compound, symmetry, theory, result
Ac3AmCu2O8, No. 99, r²SCAN, minimum copper–oxygen bond distance d_min 2.02 Å; minimum americium–oxygen bond distance d_min 2.34 Å; minimum actinium–oxygen bond distance d_min 2.43 Å
LuScS2Br2, Pmm2, r2SCAN+rVV10, minimum scandium–sulfur bond distance d_min 2.59 Å; minimum lutetium–sulfur bond distance d_min 2.62 Å; minimum scandium–bromine bond distance d_min 2.66 Å; minimum lutetium–bromine bond distance d_min 2.73 Å
CCo2Ge2LaY, No. 8, r²SCAN, minimum cobalt–carbon bond distance d_min 1.77 Å; minimum cobalt–germanium bond distance d_min 2.37 Å; minimum yttrium–carbon bond distance d_min 2.59 Å; minimum lanthanum–carbon bond distance d_min 2.74 Å
KCu2PdBr8, P-1, r2SCAN+rVV10, minimum copper–bromine bond distance d_min 2.34 Å; minimum palladium–bromine bond distance d_min 2.53 Å; minimum potassium–bromine bond distance d_min 3.29 Å
RbK2YCl6, R3, r2SCAN+rVV10, minimum yttrium–chlorine bond distance d_min 2.64 Å; minimum potassium–chlorine bond distance d_min 3.04 Å; minimum rubidium–chlorine bond distance d_min 3.14 Å
CaLaTi2O6, Pc, r2SCAN+U, minimum titanium–oxygen bond distance d_min 1.95 Å; minimum calcium–oxygen bond distance d_min 2.37 Å; minimum lanthanum–oxygen bond distance d_min 2.40 Å
CoH4Yb, No. 63, r²SCAN, minimum cobalt–hydrogen bond distance d_min 1.60 Å; minimum ytterbium–hydrogen bond distance d_min 2.26 Å
Ba3H2O5Sc2, No. 139, r²SCAN, minimum scandium–oxygen bond distance d_min 2.00 Å; minimum scandium–hydrogen bond distance d_min 2.46 Å; minimum barium–oxygen bond distance d_min 2.65 Å
LaVO2(IO3)4·H2O, No. 4, r²SCAN, minimum hydrogen–oxygen bond distance d_min 0.98 Å; minimum vanadium–oxygen bond distance d_min 1.64 Å; minimum iodine–oxygen bond distance d_min 1.79 Å; minimum lanthanum–oxygen bond distance d_min 2.41 Å
C6H10Br2N2, P21/c, r2SCAN+rVV10, minimum hydrogen–nitrogen bond distance d_min 1.03 Å; minimum carbon–hydrogen bond distance d_min 1.08 Å; C–C nearest-neighbor distance 1.38 Å; minimum hydrogen–bromine bond distance d_min 2.19 Å
Ir2Mg3Ti, No. 227, r²SCAN, minimum titanium–iridium bond distance d_min 2.60 Å; minimum magnesium–iridium bond distance d_min 2.78 Å
F9K3Ni2Sr, No. 164, r2SCAN+U, minimum nickel–fluorine bond distance d_min 1.97 Å; minimum strontium–fluorine bond distance d_min 2.35 Å; minimum potassium–fluorine bond distance d_min 2.72 Å
CdS5Sr2Zr, No. 36, r²SCAN, minimum cadmium–sulfur bond distance d_min 2.43 Å; minimum zirconium–sulfur bond distance d_min 2.50 Å; minimum strontium–sulfur bond distance d_min 2.94 Å
CuFePdPt, No. 119, r²SCAN, minimum iron–palladium bond distance d_min 2.63 Å; minimum iron–platinum bond distance d_min 2.63 Å; minimum palladium–copper bond distance d_min 2.63 Å
Tl3TbBi2Se6, C2/m, r2SCAN+rVV10, minimum terbium–selenium bond distance d_min 2.89 Å; minimum bismuth–selenium bond distance d_min 2.94 Å; minimum thallium–selenium bond distance d_min 3.25 Å
ordered Ba0.875Sr0.125, No. 225, r²SCAN, Ba–Ba nearest-neighbor distance 4.53 Å; minimum barium–strontium bond distance d_min 4.53 Å
Nb5Pt4Ru, No. 123, r²SCAN, minimum niobium–ruthenium bond distance d_min 2.75 Å; Nb–Nb nearest-neighbor distance 2.82 Å; Pt–Pt nearest-neighbor distance 2.82 Å
Ge2Nb2V, No. 127, r²SCAN, Ge–Ge nearest-neighbor distance 2.54 Å; minimum niobium–germanium bond distance d_min 2.58 Å; minimum vanadium–germanium bond distance d_min 2.59 Å
Cl6InNaU, No. 163, r2SCAN+U, minimum uranium–chlorine bond distance d_min 2.64 Å; minimum sodium–chlorine bond distance d_min 2.81 Å; minimum indium–chlorine bond distance d_min 3.18 Å
C11H14N2O, C2/c, r2SCAN+rVV10, minimum carbon–hydrogen bond distance d_min 1.09 Å; minimum carbon–nitrogen bond distance d_min 1.16 Å; minimum carbon–oxygen bond distance d_min 1.22 Å
Bi3Pt2Sb, No. 4, r2SCAN+rVV10, minimum platinum–antimony bond distance d_min 2.68 Å; minimum platinum–bismuth bond distance d_min 2.76 Å
Ag2Ga5Zn4, No. 12, r²SCAN, Zn–Zn nearest-neighbor distance 2.52 Å; Ga–Ga nearest-neighbor distance 2.63 Å; minimum zinc–gallium bond distance d_min 2.65 Å; minimum silver–zinc bond distance d_min 2.66 Å
Ba2Se4SnSr, No. 10, r2SCAN+rVV10, minimum tin–selenium bond distance d_min 3.11 Å; minimum strontium–selenium bond distance d_min 3.13 Å; minimum barium–selenium bond distance d_min 3.25 Å
As2Cs2InRb, No. 72, r2SCAN+rVV10, minimum indium–arsenic bond distance d_min 2.74 Å; minimum rubidium–arsenic bond distance d_min 3.42 Å; minimum cesium–arsenic bond distance d_min 3.59 Å